First-principles data

[PET-MAD-S 1.6 (machine-learned potential)] delafossite CuInO2 (R-3m), Cd substituting for Cu, 1 in 7: substitutional energy = 0.06 eV
[GGA-PBE] InTaS2 (P3m1), O_{S} center, 1 in 18 (remark: doubtful: it includes the strain energy of another functional's geometry): substitutional energy = -1.56 eV
[GGA-PBEsol] AlAsN2O (Cc), Hg_{Al} center, 1 in 6: substitutional energy = 7.37 eV
[GGA-PBE] MgSiO3 (R32), Ga_{Si} center, 1 in 8: substitutional energy = 4.02 eV
[GGA-PBE] Cu4InAu3Sn4 (P4mm), Cd substituting for Au (site 3 of 3), 1 in 6: substitutional energy = 0.40 eV
[DFT-LDA] CuS2 (Pa-3), Br_{S} center, 1 in 16: substitutional energy = 0.67 eV
[DFT-LDA] Hf3CN2 (P2/m), O_{N} center (site 2 of 3), 1 in 8 (remark: doubtful: it includes the strain energy of another functional's geometry): substitutional energy = -0.87 eV
[r2SCAN meta-GGA] ordered Hf0.25Zr0.25Ti0.5N (P-1), vanadium on the titanium site, 1 in 8: substitutional energy = 1.60 eV
[r2SCAN meta-GGA] SrSi2 (P4332), As substituting for Si, 1 in 16: substitutional energy = -0.21 eV
[GGA-PBE] HfC (I4/mmm), O_{C} center, under +1% of biaxial strain in the (001) plane, 1 in 16 (remark: doubtful: it includes the strain energy of another functional's geometry): substitutional energy = -4.16 eV
[r2SCAN+D3(BJ)-ATM] ordered MoSe0.5Te1.5 (P3m1), As_{Se} center, 1 in 4: substitutional energy = 1.19 eV
[r2SCAN+rVV10] GeSb2Se2Te2 (R3m), Al substituting for Ge, 1 in 4 (remark: doubtful: it includes the strain energy of another functional's geometry): substitutional energy = -0.40 eV
[PET-OMat-S (machine-learned potential)] low cristobalite (SiO2), Ga_{Si} center, 1 in 8: substitutional energy = 5.66 eV
[PW91] ordered IrSi0.25Ge0.75 (R3), Sb_{Si} center, 1 in 4 (remark: doubtful: it includes the strain energy of another functional's geometry): substitutional energy = 1.39 eV
[SevenNet-0 (machine-learned potential)] ordered Si0.75Ge0.25O2 (C2), B_{Si} center (site 1 of 2), 1 in 12: substitutional energy = 3.45 eV
[r2SCAN meta-GGA] CaNa2OF2 (P4/mmm), Cd_{Na} center, 1 in 8 (remark: doubtful: it includes the strain energy of another functional's geometry): substitutional energy = 2.58 eV